r²SCAN gives Ag2Cu5 (I4/mmm) (started as Immm) a volume per atom of 13.1 Å^3/atom. GGA-PBEsol gives rubidium silver yttrium fluoride (Rb$_{2}$AgYF$_{6}$) (Fm$\bar{3}$m, cubic) a median optical transition energy of 12.84 eV. PBEsol+SOC gives Cs2PuO2Br4 (C2/m) a magnetic moment of 0.19 μB per atom. As measured, unstrained Fe3Al (Fm-3m) has a saturation moment per atom of 1.3 μB. PBEsol+SOC gives D03-ordered Fe$_{3}$Al (-1% biaxial strain in the (111) plane) a magnetic moment of 1.42 μB per atom. r2SCAN+rVV10 gives FeS$_{6}$F$_{2}$ (P$\bar{1}$, triclinic) (spins alternating (100) planes) a volume per atom of 18.3 Å^3/atom. SevenNet-0 (machine-learned potential) predicts that Heusler TiCo2Al (Fm-3m) (+3% uniaxial strain along [001]) has a strain energy of 2.022 meV per atom and a longitudinal stress in uniaxial tension (+) or compression (−) of 1.723 GPa. PET-OMAD-S (machine-learned potential) predicts that Cu$_{2}$CdSnS$_{3}$Se (Cm, monoclinic) (Cm order with 50% unlike pairs) has a transverse wave speed c$_{T}$ in a polycrystalline solid of 1.873 km s⁻¹ and a θ$_{D}$ from elastic constants of 225.6 K. PBE0 predicts that tantalum nitride (Ta$_{3}$N$_{5}$) (Cmcm, orthorhombic) (+6.75% shear strain between [001] and [010]) has a calculated electronic band gap of 2.86 eV. GGA-PBEsol predicts that Fe6CoNi5 (P2/m) (at 3 GPa) has a lattice parameter a of 6.043 Å, a length of lattice vector b of 2.458 Å, a c-axis length of 8.570 Å, a ρ of 8.969 g/cc, a ⟨d$_{NN}$⟩ of 2.454 Å and a minimum distance from Fe to its nearest neighbors of 2.449 Å. MS1 predicts that SbN$_{9}$ (R$\bar{3}$, rhombohedral) (at 2 GPa) has a median optical transition energy of 5.832 eV. r²SCAN gives Ta$_{3}$PtS$_{4}$Te$_{4}$ (R3m, rhombohedral) a ρ of 7.888 g/cc, a ⟨d$_{NN}$⟩ of 2.522 Å, a lattice parameter a of 7.317 Å, a c-axis length of 18.75 Å and a Ta-site bond length averaged over the 3 nearest neighbours of 2.408 Å. GGA-PBEsol predicts that intermetallic Fe$_{3}$Cu$_{2}$ (P$\bar{3}$m1, trigonal) has a volume per atom of 12.7 Å^3/atom.